Calculated properties

With r2SCAN, we obtain for SnCuZr(010) (space group Pnma) (6.5 Å thick) a density of states N(E) averaged over approximately EF ± 0.2 eV of 0.709 states/eV per atom.